Calculated properties

| formula | case | method | remark | result |
|---|---|---|---|---|
| amorphous oxide of Ga and Zn in the atomic ratio 1:2 | O atom (bonded to 2 Ga and 2 Zn; 3.52 Å from the defect) at an O vacancy (charge +2; the missing O was bonded to 1 Ga and 2 Zn; nearest metals Zn at 2.3 Å, Zn at 2.6 Å, Ga at 2.9 Å, Zn at 3.1 Å and Zn at 3.1 Å) | HSE06 on r2SCAN geometries | such values missed their lab check; a learned potential made the glass | quadrupole coupling C_Q of ¹⁷O 1.72 MHz |
| amorphous oxide of Ga and Zn in the atomic ratio 2:1 | O atom (bonded to 3 Ga and 1 Zn; 3.37 Å from the defect) at interstitial H (charge -1; as a hydroxyl; nearest metals Ga at 2.4 Å, Ga at 2.4 Å, Ga at 2.7 Å, Zn at 2.8 Å and Ga at 3.1 Å) | DFT (r2SCAN) | such values missed their lab check; a learned potential made the glass; metals trap two of the electrons; includes a lasting rearrangement of the glass | quadrupole coupling C_Q of ¹⁷O 2.06 MHz; field-gradient asymmetry η 0.31 |
| amorphous oxide of In and Ga in the atomic ratio 1:5 | O atom (bonded to 3 Ga; 2.43 Å from the defect) at an O vacancy holding one H (charge -1; as H on metal; the missing O was bonded to 1 In and 2 Ga; nearest metals Ga at 1.7 Å, In at 1.8 Å, Ga at 2.2 Å, Ga at 3.2 Å and Ga at 3.3 Å) | LAK on r2SCAN geometries | such values missed their lab check; a learned potential made the glass; metals trap two of the electrons, and in HSE06 such forms are almost never as stable as charge +1 | quadrupole coupling C_Q of ¹⁷O 3.99 MHz |
| amorphous In-Ga-Zn oxide (In:Ga:Zn = 1:4:1) | O atom (neighbours Ga at 1.90 Å (which has 4 O), Ga at 1.94 Å (5 O), Ga at 2.06 Å (5 O), Ga at 2.13 Å (5 O); 3.66 Å from the defect) at interstitial H (charge -1; as H on metal; nearest metals Ga at 1.6 Å, Ga at 1.6 Å, Ga at 2.5 Å, Ga at 3.1 Å and Ga at 3.3 Å) | LAK on r2SCAN geometries | such values missed their lab check; a learned potential made the glass; usually not the lowest form at this charge; includes a lasting rearrangement of the glass | quadrupole coupling C_Q of ¹⁷O 3.22 MHz; field-gradient asymmetry η 0.61 |